Computed values

Rh2Al9 [P21/c], r2SCAN structure, axes a < b < c by LAK + Boltzmann transport with a constant mean free path (remark: the same calculation in r2SCAN missed its lab check) => Hall carrier concentration n<sub>H</sub> at 295 K (from the magnitude of the mean R<sub>H</sub>) 1.30 ×10²² cm⁻³, Hall mobility at 295 K divided by the mean free path in nm 1.87 cm2/V·s
interstitial H in amorphous InGaZnO4 (cooled at 270 K/ps), 168-atom sample no. 8, Fermi level at the conduction band minimum, against ½H2 by HSE06 (relaxed in HSE06) (remark: a learned potential made the glass; not checked against measurements; includes a lasting rearrangement of the glass) => energy of formation at the most favourable site as a hydroxyl group with two neighbouring trapped electrons (charge -1) -0.42 eV
cyclo[C(CC)CCHCCHCH]_ads → cyclo[C(CC)CCCCHCH]_ads + H_ads at the ruthenium (10-11) surface by rev-vdW-DF2 (remark: not checked against measurements) => ΔE<sub>rxn</sub> (species adsorbed separately) 0.29 eV
zincblende Ge<sub>0.5</sub>Si<sub>0.5</sub> [F-43m], Ni-for-Si substitution (NiSi) by DFT-HSE06 (remark: a further charge may be stable; this method missed its lab check) => most positive stable charge 0.00 e
non-crystalline In<sub>2</sub>O<sub>3</sub>, In atom (neighbours O at 2.12, 2.17, 2.19 and 2.22 Å; H at 1.83 Å; nearest metal In at 3.13 Å; 1.83 Å from the defect) at an O vacancy holding one H (charge +1; as H on metal; the missing O was bonded to 3 In; nearest metals In at 2.1 Å, In at 2.3 Å, In at 3.1 Å, In at 3.7 Å and In at 3.9 Å) by HSE06 ΔSCF on r²SCAN geometries (remark: not checked against measurements; a learned potential made the glass; includes a lasting rearrangement of the glass; without the cell's charged background, about 0.2 eV higher per unit of positive charge) => In 3d BE shift vs. mean In BE of the defect-free film 0.59 eV
wz-CoO(0001) with 5.7 bridging OH nm⁻², as a model of the native oxide on cobalt, reaction O-H* + Mo(NMe2)4 → O-Mo(NMe2)3* + HNMe2 (Mo(NMe2)4 = tetrakis(dimethylamido)molybdenum), 1.40 nm² of surface per supercell by HSE06-D3(BJ)//r²SCAN+rVV10 (remark: not checked against measurements) => adsorbed-product state energy with respect to the isolated reactants -2.02 eV, overall reaction energy, separated reactants to separated products -1.36 eV, by-product desorption energy 0.66 eV
the gas-phase reaction CoCp(C4H6) → CoCp + butadiene, C4H6: butadiene by ωB97M(2)//PBE0-D3(BJ) (remark: not checked against measurements; far from the other functionals) => bond-breaking enthalpy at 298 K 413.7 kJ mol⁻¹
gas-phase negative ion formation via e⁻ + MoO<sub>2</sub>ClBr → MoO<sub>2</sub>Cl⁻ + Br by CCSD(T)//ωB97X-D3(BJ) (remark: not checked against measurements; some of this molecule's thresholds have a large triples correction; a ground state's spin is unsure) => thermochemical onset at 0 K 1.17 eV